First-principles data

Calculations on GaIn2PSb2 (space group P3m1) with PBEsol yield a shear modulus (Hill average) of 25.29 GPa, a Young's modulus (Hill average) of 65.17 GPa, an elastic constant C11 of 87.77 GPa, an elastic constant C12 of 35.87 GPa, an elastic constant C13 of 28.79 GPa and an elastic constant C33 of 99.75 GPa.
With HSE06, we obtain for Cu2MgSiS2Se2 (space group Fmm2) a shear modulus (Hill average) of 27.92 GPa, a Young's modulus (Hill average) of 73.85 GPa, a Poisson's ratio (Hill average) of 0.323, a longitudinal speed of sound in a polycrystal of 5.109 km/s, a transverse speed of sound in a polycrystal of 2.615 km/s and an elastic Debye temperature of 319.1 K.
With r2SCAN, we obtain for a neutral Ir antisite on the W site in Ir3W (space group Pm-3m) (32 atoms per supercell) a density of states within about 0.4 eV of the Fermi level of 0.681 states/eV per atom.
With HSE06, we obtain for Pt5U (space group F-43m) a density of states within about 0.4 eV of the Fermi level of 0.880 states/eV per atom, a spin polarisation near the Fermi level of 54.79 % and a largest spin moment on one atom of 1.976 μB.
Calculations on Zr3N2 (space group Immm) with HISS yield a theoretical band gap of 0.00 eV.
With PBEsol+D3, we obtain for a two-dimensional crystal of SnO2 (space group P-3m1) (3 monolayers) a theoretical band gap of 2.32 eV. When SnO2 (phase not stated) is measured, the band gap is 3.5 eV (approximate value, undoped n-type).
Calculations on SnTi2ZrSe8 (space group P2) with MS1 (remark: doubtful: it includes the strain energy of another functional's geometry) yield an energy of mixing from ZrSn3Se8 and ZrTi3Se8 in the P2/m structure of 22.66 meV/atom.
Calculations on a GaHf2N(11-20) slab (space group R-3m) (film 7.9 angstroms in thickness) with HSE06 yield a theoretical band gap of 0.00 eV.
Calculations on an Au6SrGe(11-20) slab (space group R-3m) (film 10.3 angstroms in thickness) with HISS yield a density of states within about 0.2 eV of the Fermi level of 0.204 states/eV per atom.
With BEEF-vdW, we obtain for a sheet of HfSeHBr (space group R3m) (1 layer) (remark: doubtful) an electron affinity of 4.17 eV.
With PBEsol, we obtain for the (11-20) surface of PtAgBi2 (space group P-3m1) (8.9 Å film) a density of states within about 0.2 eV of the Fermi level of 0.525 states/eV per atom.
Calculations on a Ni2La3Si3(001) slab (space group Cmcm) (film 7.6 angstroms in thickness) with r2SCAN yield a density of states within about 0.2 eV of the Fermi level of 1.239 states/eV per atom.
With r2SCAN, we obtain for Pt6LaSb (space group P4/mmm) a density of states within about 0.4 eV of the Fermi level of 0.416 states/eV per atom.
Calculations on Bi substituting for Nb in Nb3Ir (space group Pm-3n) (1 in 24) with optB88-vdW yield a density of states within about 0.4 eV of the Fermi level of 0.765 states/eV per atom.
With r2SCAN, we obtain for Al4Ni2CoTi (space group P4/mmm) a lattice constant a of 3.952 Å and a lattice constant c of 6.520 Å.
With HSE06, we obtain for an AgTiZr(101) slab (space group P4/nmm) (film 9.7 angstroms in thickness) a density of states within about 0.2 eV of the Fermi level of 0.756 states/eV per atom.